Simulation summary

LAK on r2SCAN geometries predicts that an O atom (bonded to 2 In and 1 Ga at 1.84 to 2.16 Å) in low-density non-crystalline InGaZnO4 (mass density 4.75 g/cm³) (undefected host, quenched structure no. 8) (remark: such values missed their lab check; a learned potential made the glass) has an electric quadrupole coupling constant C_Q of the O-17 nucleus of 3.43 MHz.